crystal, symmetry, system, method, remark, result
CuPt-ordered Ga2PAs, R3m, at 2 GPa, r²SCAN, without LO-TO splitting, maximum zone-center phonon frequency (no LO-TO splitting) 368 1/cm
Ba4Se3, No. 166, -, PBEsol, -, incompressibility 27 GPa